HSE predicts that monoclinic BaZnMoF7 (P2_1/c) has a calculated band gap of 4.47 eV.